First-principles data

- Pd8Te (I4/mmm): HSE06 near-Fermi-level density of states (DOS, window half-width ≈ 0.2 eV) 0.594 states/eV per atom
- LuPt (Cmcm), on the lattice of YPt: r2SCAN near-Fermi-level density of states (DOS, window half-width ≈ 0.2 eV) 0.602 states/eV per atom, average band velocity magnitude at EF 5.228 10⁵ m/s, directionally averaged bare plasma frequency 5.073 eV, ρ0λ averaged over transport directions 12.35 10⁻¹⁶ Ω m²